DFT results

ruthenium metal in Fm-3m, Si substituting for Ru at the (111) coherent twin boundary by RPBE on r2SCAN geometries (remark: not checked against measurements; the reference site may not be converged) → segregation energy at the site closest to the fault plane (negative = bound) 0.042 eV, segregation energy at the lowest-energy site near the fault (negative = bound) -0.024 eV
SiC in F-43m, Sn on Si's site at the intrinsic stacking fault on (111), charge 0 by HSE06 on r2SCAN geometries (VASP) (remark: not checked against measurements) → segregation energy at the site closest to the fault plane (negative = bound) -0.044 eV